DFT results

Task: estimate the PBEsol result for the (110) surface of MgNi2Ga (P4/mmm) (6.2 Å film) (remark: doubtful).
Answer: density of states within about 0.2 eV of the Fermi level 0.737 states/eV per atom

Q: What does r2SCAN give for neutral Vac_Mg in Mg2Pt5Au (Pbam) (32-atom supercell)?
A: The density of states within about 0.4 eV of the Fermi level is 0.751 states/eV per atom.

Task: estimate the HSE06 result for neutral Vac_Sn in YRh2Sn (P63/mmc) (32-atom supercell).
Answer: density of states within about 0.4 eV of the Fermi level 0.502 states/eV per atom

Task: estimate the SCAN result for F substituting for O (next to 2 Ti) in Pb2ZrTiO6 (Pmm2) (16.7% F).
Answer: net spin moment of the cell 0.968 μB and largest spin moment on one atom 0.750 μB

Q: What does r2SCAN+D3(BJ) give for a neutral Se vacancy (site 8 of 9) in Hf3Zr2SSe9 (P3m1) (45-atom cell)?
A: The calculated widest gap near the Fermi level is 0.282 eV and the calculated gap between filled and empty levels is 0.000 eV.

Q: What does HSE06 give for Hf3Zr3IrSb2 (P31m)?
A: The density of states within about 0.4 eV of the Fermi level is 0.513 states/eV per atom.

Task: estimate the HISS result for the (100) facet of Co3Pt4Ni (I4/mmm) (9.4 Å thick layer) (remark: doubtful: it includes the strain energy of another functional's geometry).
Answer: surface energy 1.71 J/m²

Q: What does HSE12s give for the (001) facet of Ti5Ru6Al (Immm) (6.4 Å thick layer)?
A: The calculated band gap is 0.00 eV.

Task: estimate the r2SCAN result for Sc4AsSbBi2 (P2/m).
Answer: lattice constant a 7.151 Å, lattice constant b 4.111 Å and lattice constant c 7.194 Å

Task: estimate the r2SCAN result for RbScS2 (R-3m).
Answer: formation energy -2.03 eV per atom

Task: estimate the PBEsol result for HfSiO4 (I41/amd).
Answer: lattice constant a 6.561 Å, lattice constant c 5.961 Å, density 7.003 g/cm³, mean distance to the nearest neighbour 1.710 Å and mean distance from Si to its 4 nearest neighbours 1.632 Å
When HfSiO4 (I41/amd) is measured, a = 6.57, c = 5.96 Å (hafnon) and the density is 7 g/cm³ (tetragonal, 298 K).

Task: estimate the Stillinger-Weber (force field) result for Hg2SSe (I-42d).
Answer: lowest optical phonon at the zone centre (negative if imaginary) 67.39 cm⁻¹

Task: estimate the HSE06+D3(BJ) result for neutral Vac_Ge in LaGeI (P-3m1) (pure-element reservoirs, 24-atom supercell) (remark: doubtful: it includes the strain energy of another functional's geometry).
Answer: formation energy 0.79 eV

Q: What does r2SCAN give for the (11-20) facet of AlB2-type TaB2 (P6/mmm) (7.7 Å thick layer)?
A: The mean distance to the nearest neighbour is 1.981 Å, the distance between the film's outermost nuclei is 6.210 Å and the shortest distance between two atoms is 1.747 Å.

Task: estimate the HSE06 result for Al substituting for Sn (site 1 of 3) in LaPtSn2 (P21/m) (1 in 16).
Answer: density of states within about 0.4 eV of the Fermi level 0.307 states/eV per atom

Q: What does r2SCAN+SOC give for AgIn6Bi (P4/mmm)?
A: The calculated band gap is 0.00 eV.

Task: estimate the PBEsol result for neutral Vac_Y (14-fold site) in MgY4Rh5 (P4/mmm) (pure-element reservoirs, 40-atom supercell) (remark: doubtful).
Answer: formation energy 4.09 eV

Q: What does HSE06 give for the (110) facet of WMn2Ga (P4/mmm) (4.2 Å thick layer) (remark: doubtful: it includes the strain energy of another functional's geometry)?
A: The surface energy is 1.50 J/m².

Task: estimate the HSE06 result for Cd3Hg5Be2S2Te8 (Pm).
Answer: volume 30.7 Å³ per atom

Task: estimate the r2SCAN+SOC result for the (110) facet of HfZr4Zn (P4/mmm) (6.6 Å thick layer).
Answer: calculated band gap 0.00 eV

Task: estimate the SG4 result for the (001) facet of Nb2W2Mo3 (C2/m) (21.1 Å thick layer).
Answer: density of states within about 0.2 eV of the Fermi level 0.629 states/eV per atom

Task: estimate the MS-B86bl result for Nb2IrAl3 (P63/mmc).
Answer: density of states within about 0.4 eV of the Fermi level 0.524 states/eV per atom

Task: estimate the PBEsol result for NbCoP (P-62m).
Answer: bulk modulus 252 GPa

Task: estimate the PBEsol result for Cs2NaTiBr6 (Fm-3m).
Answer: elastic constant C44 8.44 GPa, largest spin moment on one atom 0.880 μB, Poisson's ratio (Hill average) 0.272, longitudinal speed of sound in a polycrystal 2.804 km/s, transverse speed of sound in a polycrystal 1.570 km/s and elastic Debye temperature 163.9 K

Q: What does r2SCAN give for the (110) surface of MgPdAuZn (F-43m) (6.6 Å film)?
A: The density of states within about 0.2 eV of the Fermi level is 0.373 states/eV per atom.

Q: What does PBEsol give for MnGa3 (P42/mnm)?
A: The magnetic moment is 0.25 μB per atom.

Q: What does r2SCAN give for the (110) facet of Sr2AuN (P21/m) (8.9 Å thick layer)?
A: The ionization energy is 2.14 eV.

Task: estimate the r2SCAN result for Fe4CoSb4 (I4/m) (remark: doubtful: it includes the strain energy of another functional's geometry).
Answer: energy of mixing from Fe5Sb4 and Co5Sb4 in the I4/m structure -19.74 meV/atom

Task: estimate the r2SCAN+D3(BJ)-ATM result for TiNbV (P4/nmm).
Answer: density of states within about 0.4 eV of the Fermi level 1.341 states/eV per atom

Task: estimate the PBEsol result for the (110) surface of Co2CuAl3 (P4/mmm) (10.0 Å film).
Answer: surface energy 2.04 J/m²

Q: What does MACE-MPA-0 (machine-learned potential) give for Ba4Y4SbAs3 (Amm2)?
A: The volume is 33.2 Å³ per atom.

Task: estimate the r2SCAN result for ScIrRuAs2 (F222).
Answer: density of states within about 0.4 eV of the Fermi level 0.435 states/eV per atom and energy of mixing from ScRu2As2 and ScIr2As2 in the I4/mmm structure -22.75 meV/atom